First-principles data

Ca2AlV2O9 (space group P21/m) / r2SCAN+U / volume 12.5 Å³/atom
ScMoGe(001) (space group Pnma, #62) / r2SCAN meta-GGA / work function φ 3.80 eV
Li₄MgIn₂SiTe₄Se₄ (space group P4̄2m, #111) / r2SCAN+rVV10 / net spin moment 0.00 μB per atom
ZrGe₂(101̄1) (space group P6₂22, #180) / r2SCAN meta-GGA / work function φ 4.41 eV